Calculated properties

Calculations on monoclinic Sr$_2$Rh$_2$As (C2/c, No. 15) with r2SCAN meta-GGA yield a formation energy of -0.70 eV per atom. With r2SCAN meta-GGA, we obtain for tetragonal TaPd$_2$Zn (P4/mmm, No. 123) an imaginary part of the interband dielectric function at 0.5 eV of 30, an imaginary part of the interband dielectric function at 0.75 eV of 34, an imaginary part of the interband dielectric function at 1 eV of 34, an imaginary part of the interband dielectric function at 1.25 eV of 31, an imaginary part of the interband dielectric function at 1.5 eV of 29 and an imaginary part of the interband dielectric function at 2 eV of 18. With r2SCAN meta-GGA, we obtain for tetragonal Sr$_2$Pt$_4$Sb$_3$As (P$\bar{4}$m2, No. 115) a ρλ figure of merit along the worst transport axis of 42.6 ×10⁻¹⁶ Ω m². With r2SCAN meta-GGA, we obtain for orthorhombic HfPd$_2$Cu (Pmmn, No. 59) a ħω_p (intraband, unscreened) of 5.11 eV, a lowest bare plasma energy over all polarisations of 4.16 eV, an energy of the lowest-lying plasmon of 11.25 eV, a solar absorptance of an opaque sample of 46 %, a luminous transmittance of a 10 nm thick film of 24 % and a width of the hyperbolic frequency range of 0.00 eV. With HSE06 hybrid DFT, we obtain for cubic Ac$_2$SeO$_6$ (Fm$\bar{3}$m, No. 225) a calculated E$_g$ of 4.71 eV. With r2SCAN meta-GGA, we obtain for cubic Gd$_3$GaO (Pm$\bar{3}$m, No. 221) an absorption cross section per particle volume (C$_{abs}$/V) for a small sphere immersed in water, 400 to 700 nm of 19 μm²/μm³ and an absorption cross section per particle volume (C$_{abs}$/V) for a small sphere immersed in water, 700 to 1350 nm of 4.5 μm²/μm³. Calculations on orthorhombic LaMgNiCd (Cmc2$_1$, No. 36) with r2SCAN meta-GGA yield a Cd 4d orbital occupancy per atom of 9.9 and a mean energy of the filled cadmium 4d states measured from the Fermi level of -8.82 eV. With r2SCAN meta-GGA, we obtain for orthorhombic Rb$_2$CuVS$_4$ (Fddd, No. 70) a r²SCAN energy gap without spin-orbit interaction of 1.46 eV. Calculations on orthorhombic BaIrGe$_2$ (Cmcm, No. 63) with r2SCAN meta-GGA yield a R(450 nm) of 37 %, a R(550 nm) of 47 %, a R(633 nm) of 50 % and a R(650 nm) of 51 %. With r²SCAN+rVV10, we obtain for monoclinic C$_{14}$H$_{10}$MnN$_6$Ni (C2/m, No. 12) a maximum sphere-projected spin moment of 4.16 Bohr magnetons. Calculations on tetragonal ordered Ta$_{0.5}$Nb$_{2.5}$Pt (P$\bar{4}$m2, No. 115) with r2SCAN meta-GGA yield an imaginary part of the interband dielectric function at 0.5 eV of 112, an imaginary part of the interband dielectric function at 0.75 eV of 87, an imaginary part of the interband dielectric function at 1 eV of 60, an imaginary part of the interband dielectric function at 1.25 eV of 49, an imaginary part of the interband dielectric function at 1.5 eV of 47 and an imaginary part of the interband dielectric function at 2 eV of 34. Calculations on trigonal HgSiPH (P3m1, No. 156) with r²SCAN+rVV10 yield a calculated smallest direct band-gap energy E$_g$,dir of 1.77 eV and a calculated energy gap including spin-orbit interaction of 1.19 eV. With r2SCAN meta-GGA, we obtain for orthorhombic CaCoGe$_2$ (Cmcm, No. 63) an elastic stiffness constant C$_{11}$ of 181 GPa, an elastic stiffness constant C$_{12}$ of 40.8 GPa, an elastic stiffness constant C$_{13}$ of 91.6 GPa, an elastic stiffness constant C$_{22}$ of 99.2 GPa, an elastic stiffness constant C$_{23}$ of 35.5 GPa and an elastic stiffness constant C$_{33}$ of 141 GPa. Calculations on orthorhombic CsVO$_2$(SO$_4$) (Pbcm, No. 57) with r2SCAN meta-GGA yield an average volume per atom of 16.4 Å³/atom. With r²SCAN+rVV10, we obtain for monoclinic Na$_2$ZrGeTe$_4$ (P2/m, No. 10) a m$_h$* along a of 0.11 m0, a m*$_h$,b of 0.40 m0 and an effective hole mass along the ab-plane normal of 0.92 m0. With r²SCAN+U, we obtain for rhombohedral PbMn$_3$(BO$_3$)$_4$ (R32, No. 155) a g(E$_F$) of 0.16 per eV per atom. Calculations on α-VO(HPO$_4$)·2H$_2$O with r²SCAN+U+rVV10 yield a mean V spin magnetic moment including the spin polarization it induces of 1 Bohr magnetons. Calculations on orthorhombic K$_2$SmMoO$_4$(PO$_4$) (Ibca, No. 73) with r2SCAN meta-GGA yield an average Bader volume per K atom of 20.8 Å3, an average Bader volume per Sm atom of 14.5 Å3, an average Bader volume per Mo atom of 11.5 Å3, an average Bader volume per P atom of 2.8 Å3 and an average Bader volume per O atom of 17.5 Å3. Calculations on orthorhombic CsZnNpSe$_3$ (Cmcm, No. 63) with HSE06 hybrid DFT yield a calculated E$_g$ of 1.74 eV. With r²SCAN+U, we obtain for rhombohedral Rb$_4$CaPu$_3$O$_8$ (R$\bar{3}$m, No. 166) a calculated E$_g$ of 0.00 eV. With r2SCAN meta-GGA, we obtain for hexagonal SrIr (P6$_3$/mmc, No. 194) a g(E$_F$) of 0.26 per eV per atom. Calculations on CoRh2Zn (Fm-3m) with r2SCAN meta-GGA yield a magnetization of 0.85 T and a DOS spin polarization at E$_F$ of -81 %. Calculations on tetragonal Ni$_2$PtCu (I4/mmm, No. 139) with r2SCAN meta-GGA yield a ħω_p (intraband, unscreened) of 5.48 eV, a lowest bare plasma energy over all polarisations of 5.09 eV, a −ε$_1$/ε$_2$ at 633 nm of 0.67, a solar absorptance of an opaque sample of 29 %, a luminous transmittance of a 10 nm thick film of 22 % and a width of the hyperbolic frequency range of 0.00 eV. With r2SCAN meta-GGA, we obtain for SrMgCo2Ge2 (P-3m1) a volume dependence of the magnetic moment, ∂ln m/∂ln V of 1.66 and a K of 68.2 GPa. With r2SCAN meta-GGA, we obtain for Ba2Au5Ga2 (P4/mmm) an ω$_p$ of 5.07 eV, a square root of the mean-square Fermi velocity of 8.84 ×10⁵ m/s, a bulk resistivity × electron mean free path of 17.9 ×10⁻¹⁶ Ω m², a min. plasma freq. of 5.03 eV, a highest plasma frequency ω$_p$ in any direction of 5.14 eV and a resistivity–mean free path product along the best axis of 17.7 ×10⁻¹⁶ Ω m². With r2SCAN meta-GGA, we obtain for orthorhombic ordered Sr$_{2.5}$Ca$_{0.5}$Ag (Immm, No. 71) an ω$_p$ of 2.73 eV, a square root of the mean-square Fermi velocity of 4.02 ×10⁵ m/s, a bulk resistivity × electron mean free path of 27.8 ×10⁻¹⁶ Ω m², a min. plasma freq. of 2.55 eV, a highest plasma frequency ω$_p$ in any direction of 2.83 eV and a resistivity–mean free path product along the best axis of 25.7 ×10⁻¹⁶ Ω m². With r2SCAN meta-GGA, we obtain for monoclinic Ag$_5$S$_2$F$_2$ (C2/m, No. 12) an ω$_p$ of 2.21 eV, a square root of the mean-square Fermi velocity of 4.32 ×10⁵ m/s, a bulk resistivity × electron mean free path of 46.4 ×10⁻¹⁶ Ω m², a min. plasma freq. of 1.08 eV, a highest plasma frequency ω$_p$ in any direction of 3.22 eV and a resistivity–mean free path product along the best axis of 22.8 ×10⁻¹⁶ Ω m². Calculations on tetragonal CuMg$_{30}$FeO$_{32}$ (P4/mmm, No. 123) with r²SCAN+U yield a Fe–O nearest-neighbor distance of 2.01 Å, a Mg–O nearest-neighbor distance of 2.03 Å and a Cu–O nearest-neighbor distance of 2.08 Å. With r²SCAN+rVV10 shifted to the HSE06 gap, we obtain for monoclinic C$_{14}$H$_8$AuFeN$_7$ (C2/m, No. 12) a direct-transition absorption onset at α = 1 × 10⁴ cm⁻¹ of 2.95 eV, a calculated onset energy in excess of the band gap E$_g$ of 0.10 eV, a direct-transition absorption onset at α = 10 × 10⁴ cm⁻¹ of 3.04 eV, an optical absorption coefficient for vertical transitions at a wavelength of 589 nm of 0.00 per μm and a photovoltaic efficiency limit of a 0.5 μm film from direct optical transitions of 5.0 %. With r2SCAN meta-GGA, we obtain for La2Ni4Ga3Al (P-4m2) a width of the hyperbolic frequency range of 0.00 eV and an average interband dielectric loss factor ε″ over the 800–2500 nm band of 40. With r2SCAN meta-GGA, we obtain for LaPd4Cu (Cmmm) a g(E$_F$) of 0.41 per eV per atom. With r²SCAN+U, we obtain for NiPO4 (Cmcm, orthorhombic) a formation energy of -1.80 eV per atom.